Calculated properties

| Formula | Symmetry | System | Method | Remark | Result |
|---|---|---|---|---|---|
| tetragonal ordered Al3Mo0.5W0.5Co2 | I4/mmm | - | PBEsol+SOC | - | density of states N(E) averaged over approximately E_F ± 0.4 eV 0.665 states/eV per atom; maximum local spin moment 0.026 μ_B |
| rhombohedral AlGaMg3Se6 | R3m | - | PET-OMAD-S+D3(BJ) (machine-learned potential) | - | average volume per atom 23.3 Å3/atom |
| MgLi2SiTe4 | I-42m | - | PET-OMat-S (machine-learned potential) | - | ΔH_f -0.63 eV/atom |
| W3Pt6Co2Cu | Cmmm | - | SevenNet-l3i5 (machine-learned potential) | - | average volume per atom 14.4 Å3/atom |
| tetragonal Cu2InPd2Sn | I4mm | - | vdW-DF3-opt2 | - | density of states N(E) averaged over approximately E_F ± 0.2 eV 0.405 states/eV per atom |
| HfZr3Nb2N6 | P-6m2 | - | SCAN+rVV10 | - | ΔH_f -1.78 eV/atom |
| monoclinic Cu3InY2 | Cm | - | r2SCAN | - | electron-phonon coupling strength λ 0.658; mean free path l_e of conduction electrons at room temperature 3.394 nm |
| NaLiRaSnSe4 | I-4 | +2.4% uniaxial strain along [001] | PBEsol | without LO-TO splitting | top zone-centre optical mode 340 cm-1 |
| cubic Ir7Rh | Fm-3m | - | r2SCAN | - | volumetric mass density 21.27 g/cc; average nearest-neighbor distance 2.714 Å; a-axis lattice constant 7.677 Å; average of the 12 shortest interatomic distances from the Rh site 2.714 Å |
| rhombohedral CsO3RbSn2 | R-3m | (10-10) in-plane biaxial strain of -0.8% | PET-OMAD-S (machine-learned potential) | without LO-TO splitting | top zone-centre optical mode 666 cm-1 |
| tetragonal AgTi4ZnZr6 | I4/mmm | - | HISS | - | calculated E_gap 0.00 eV |
| trigonal MgSe3Zn2 | P31m | lattice fixed to that of MgZn2S3 | MN12-SX | - | calculated smallest valence-to-conduction band gap at the same k-point 3.331 eV |